Computed values

Compound & Space group & System & Method & Remark & Result \\
\hline
ordered Hf₀.₅Zr₀.₅O₂ & Pc & Y_Zr-C_O associate, polar orthorhombic phase, Hf and Zr in alternate (001) planes, charge 0, spin 1/2, on the O site with 2 Hf and 1 Zr at a mean 2.11 Å, about C1 symmetry, nucleus: O with 1 C at 1.42 Å, 2 Hf at 2.10 to 2.88 Å and 1 Zr at 2.19 Å, 1.42 Å from the atom with the most spin & HSE06 & this charge is never the stable one & isotropic hyperfine parameter a for ¹⁷O -15.1 MHz; anisotropic ¹⁷O hyperfine coupling constant b (A∥ = a + 2b) -23.0 MHz; ¹⁷O NQCC -6.86 MHz; asymmetry parameter of the electric-field-gradient (EFG) tensor 0.39; integrated spin magnetization in the atom's Voronoi volume 0.133 electrons; s contribution to the site's PAW-sphere spin magnetisation 0.002 electrons \\
ZrO₂:(Si,Sn) in the polar Pca2₁ phase, on 3.12% and 3.12% of cation sites respectively & - & stress-free, one quasi-random Zr30SiSnO64 cell & r2SCAN+rVV10 & not checked against measurements & Hill bulk modulus, BH 182 GPa; GH 94 GPa \\
the reaction W(CO)6(g) + 4 CH3CH2OH(g) → W(s) + 6 CH3CHO(g) + 2 CO2(g) & - & - & rev-vdW-DF2 & this method missed its lab check, putting depositions too far uphill & reaction energy from total electronic energies 1.04 eV; thermodynamic driving force as ΔG of reaction at 200 °C, each gas at 1 bar -1.40 eV; thermodynamic driving force as ΔG of reaction at 300 °C, each gas at 1 bar -1.83 eV; thermodynamic driving force as ΔG of reaction at 400 °C, each gas at 1 bar -2.25 eV \\
a-InGaZnO (In:Ga:Zn = 1:1:4) & - & Zn atom (bonded to 4 O; 3.64 Å from the defect) at an O vacancy with one H 3.4 Å away (charge -1; as H on metal; the missing O was bonded to 1 Ga and 2 Zn; the metals nearest to the vacant site are Zn at 1.6 Å, Zn at 1.7 Å, Zn at 2.1 Å, Zn at 2.2 Å and Zn at 3.3 Å) & HSE06 on r2SCAN geometries & such values missed their lab check; a learned potential made the glass; it may ionize in a larger cell; metals trap two of the electrons, and in HSE06 such forms are almost never as stable as charge +1; includes a lasting rearrangement of the glass & nuclear quadrupole coupling constant C_Q of ⁶⁷Zn 20.3 MHz \\
a-InGaZnO (In:Ga:Zn = 1:3:2) & - & O atom (bonded to 2 Ga and 2 Zn; 3.01 Å from the defect) at an O vacancy holding one H (charge -1; as H on metal; the missing O was bonded to 2 Ga and 1 Zn; nearest metals Ga at 1.5 Å, Ga at 1.6 Å, Zn at 2.0 Å, Ga at 3.5 Å and Zn at 3.5 Å) & HSE06 on r2SCAN geometries & such values missed their lab check; a learned potential made the glass; metals trap two of the electrons, and in HSE06 such forms are almost never as stable as charge +1 & NQCC C_Q for ¹⁷O -2.36 MHz \\
WOF₄···HCOOH reactant complex on the gas-phase addition pathway to W(HCOO)(OH)F₄ & - & singlet & ωB97X-D3(BJ) & - & d(H–O) for the bond broken by the reaction 1.04 Å; Mayer bond index of the H-O bond that the reaction cleaves 0.79; r(W–O) for the bond made in the reaction 2.13 Å; MBO(W–O) for the bond formed during the reaction 0.50; r(H–O) for the bond made in the reaction 4.33 Å; MBO(H–O) for the bond formed during the reaction 0.00 \\
the aqueous cleavage of the Ge-N bond of GeF3-NHGe(OH)3 (a cluster model of the oxidised surface of a nitride of Ge) by acid hydrolysis with H3O⁺ & - & 3 further explicit waters, etchant at 1 mol/L, associative path & r2SCAN-D4/SMD//B3LYP-D4 & this method missed its lab check; in ωB97M-V/SMD it lies below a neighboring minimum, so is no barrier from that side; probably too high, as the hydronium must stay beside the bond & ΔG‡(TS1) vs. separated reactants (Ge–O formation, 25 °C) 27.4 kJ mol⁻¹; relative Gibbs energy of the third transition state (hydrogen transfer, 25 °C, separated reactants = 0) -16.6 kJ mol⁻¹ \\
amorphous Y₂O₃ network & - & reaction Y-O + HCl → Y-Cl + H-O of one molecule with one Y-O bond, lowest found in a search over such bonds & rev-vdW-DF2 on r2SCAN+rVV10 geometries & the same calculation in r2SCAN+rVV10 missed its lab check on reaction energies; a learned potential made the glass; the search is unsure in glasses with a metal; the attacked bond doesn't fully break; includes a lasting rearrangement of the glass; includes a settling of the glass itself & net reaction energy E_rxn (reference: molecule in vacuum and empty glass matrix, negative values favorable) -1.96 eV \\
V_O defect in the vicinity of the interface between a-Al₂O₃ and the (001) surface of SnO & - & 6.0 Å into the amorphous Al2O3 from interface 1, total charge 0, reaction: the O vacancy + H2 → 2 H on its cations & r2SCAN+rVV10 + harmonic transition-state theory & one path at one site in one model; only H's modes are counted; no tunnelling; not checked against measurements & H/D KIE for the forward step at 125 °C 1.5; H/D KIE for the forward step at 400 °C 1.6; reverse H/D kinetic isotope effect at 125 °C 1.4; reverse H/D kinetic isotope effect at 400 °C 1.3 \\
reaction Rh(cyclo[CCHCHCHCH])* → Rh* + cyclo[CCHCHCHCH]* on Si-terminated MnP-type RhSi(011) (axes b < a < c) precovered with 15.2 Si per nm² & - & 1.58 nm² cell & rev-vdW-DF2 & this method missed its lab check on clean surfaces' barriers; the surface itself rearranges; an adsorbed state may be short-lived; the saddle has no imaginary mode on a rigid slab & activation barrier relative to the adsorbed reactant 1.24 eV \\
S-doped β-Ga₂O₃ (C2/m, 1.11% of O sites substituted, 6.3×10²⁰ cm⁻³) & - & periodic array of neutral dopants, site beside 3 Ga (1 of them tetrahedral), at the undoped r2SCAN lattice, no spin-orbit coupling & TASK on r2SCAN geometries & not checked against measurements & computed average energy of the S p in-gap band measured from the valence-band maximum 0.39 eV; computed low-energy edge of the S p gap level, E − EV 0.25 eV; computed top of the sulfur p in-gap level with respect to the valence-band top 0.52 eV; S p gap-state occupancy 100 %; share on S of the S p level in the gap 31 % \\
the reaction Ti(CH3)Cl3* → Ti(CH2)Cl3* + H* on Al-terminated Al3Ti(110) precovered with 10.0 Cl per nm² & - & 1.4 nm² cell & harmonic transition-state theory on optB88-vdW//rev-vdW-DF2 & the same calculation in rev-vdW-DF2 missed its lab check on clean surfaces' barriers; the layer has a lower arrangement that the search missed; the surface itself rearranges; the layer rearranges into a higher form than its reference, and a lower one may exist; may include a further rebuilding of the surface; a lower path may have been missed; may be too fast, as any rise to the separated fragments isn't counted & log10 of the reactive sticking probability at 300 °C, assuming no blocking by the layer -19.2 \\
a-InGaZnO (In:Ga:Zn = 3:1:1) & - & In atom (bonded to 6 O; 2.91 Å from the defect) (the lower in coupling of 2 such) at interstitial H (charge +1; as a hydroxyl; nearest metals Ga at 2.4 Å, In at 2.6 Å, Ga at 2.6 Å, In at 2.9 Å and In at 2.9 Å) & HSE06 on r2SCAN geometries & such values missed their lab check, which had only other elements; a learned potential made the glass & ¹¹⁵In quadrupolar coupling constant C_Q -298 MHz \\
HfO2 & Pca21 & C on O's site next to Y on Hf's site, in its lowest form at each charge & HSE06 & not checked against measurements & shift of the defect formation energy on -1.5% hydrostatic volume change, q = +1, Fermi level pinned at the valence band maximum 224 meV; shift of the defect formation energy on +1.5% hydrostatic volume change, q = +1, Fermi level pinned at the valence band maximum -224 meV; E_form(ε_biax = -2%) − E_form(ε_biax = 0), (001) plane, q = +1, EF = EV 500 meV; E_form(ε_biax = +2%) − E_form(ε_biax = 0), (001) plane, q = +1, EF = EV -510 meV; formation energy change ΔE_form at the VBM for defect charge +1 (uniaxial stress ∥ [100], -1% strain) 15 meV; formation energy change ΔE_form at the VBM for defect charge +1 (uniaxial stress ∥ [100], +1% strain) -18 meV \\
hydroxylated (101) face of α-cristobalite (SiO₂) bearing 4.9 Q³ silanols per nm² & - & etch step (*O)3SiBr + HF(g) + H2O(g) → (*O)3SiF + HBr(g) + H2O(g) (HF replacing Br, with H2O as the proton's relay), 1.63 nm² cell & rev-vdW-DF2//r2SCAN+rVV10 & r2SCAN+rVV10 missed its lab check on barriers; a higher saddle may lie on the way; a lower path may exist; the saddle covers only part of the step & Ea,rev (from adsorbed products) 1.33 eV \\
transition state for P diffusion into Mo(110) & - & 1.8 P atoms/nm², between its most stable site on the surface and that up to 2.15 Å deep & rev-vdW-DF2 & the saddle leads to a state with a displaced host atom & maximum host-atom displacement 0.66 Å; host deformation energy 4.13 eV \\